{"formula": "polar orthorhombic (Pca21) Hf0.5Zr0.5O2", "case": "(111) film, equibiaxial strain 0%, one SQS realization, cell contents Hf16Zr16O64", "xc": "r2SCAN+rVV10", "average AIM (Bader) charge of Hf [e]": 2.73, "average AIM (Bader) charge of Zr [e]": 2.69, "average AIM (Bader) charge of O [e]": -1.36}
{"formula": "antipolar o-phase of HfO2 with space group P 2_1/b 2_1/c 2_1/a (Pbca)", "case": "in-plane cell vectors of the polar phase's (111) plane scaled by +1% biaxial strain, own orientation of lowest energy", "xc": "r2SCAN+rVV10", "average AIM (Bader) charge of Hf [e]": 2.73, "average AIM (Bader) charge of O [e]": -1.37}
{"formula": "polar orthorhombic (Pca21) Hf0.5Zr0.5O2 with S on 3.12% of the anion sites", "case": "stress-free, one quasi-random Hf16Zr16O62S2 cell", "xc": "r2SCAN+rVV10", "average AIM (Bader) charge of Hf [e]": 2.71, "average AIM (Bader) charge of Zr [e]": 2.68, "average AIM (Bader) charge of O [e]": -1.35, "average AIM (Bader) charge of S [e]": -1.15}
{"formula": "tetragonal (P42/nmc) HfO2 with N on 1.56% of the anion sites and F on 1.56% of the anion sites", "case": "variable-cell relaxation to zero stress, Hf32O62NF supercell", "xc": "r2SCAN+rVV10", "average AIM (Bader) charge of Hf [e]": 2.73, "average AIM (Bader) charge of O [e]": -1.37, "average AIM (Bader) charge of F [e]": -0.81, "average AIM (Bader) charge of N [e]": -1.75}
{"formula": "ferroelectric Pca21-phase Hf0.25Zr0.75O2 with uncompensated V_O (3.12% of O sites)", "case": "fully relaxed, single Zr24Hf8O62 SQS", "xc": "r2SCAN+rVV10", "average AIM (Bader) charge of Hf [e]": 2.71, "average AIM (Bader) charge of Zr [e]": 2.59, "average AIM (Bader) charge of O [e]": -1.35}
{"formula": "polar orthorhombic (Pca21) Hf0.5Zr0.5O2 with uncompensated vacancies on 6.25% of the O sites", "case": "stress-free, one quasi-random Hf16Zr16O60 cell", "xc": "r2SCAN+rVV10", "average AIM (Bader) charge of Hf [e]": 2.69, "average AIM (Bader) charge of Zr [e]": 2.42, "average AIM (Bader) charge of O [e]": -1.36}
{"formula": "oxygen-deficient m-Hf0.5Zr0.5O2, S.G. P21/c, 3.12% of the oxygen sublattice vacant without charge compensation", "case": "polar-phase (001) in-plane lattice, ε_∥ = 0%, this phase in its lowest-energy epitaxial orientation, single quasirandom Hf16Zr16O62 supercell", "xc": "r2SCAN+rVV10", "average AIM (Bader) charge of Hf [e]": 2.72, "average AIM (Bader) charge of Zr [e]": 2.52, "average AIM (Bader) charge of O [e]": -1.35}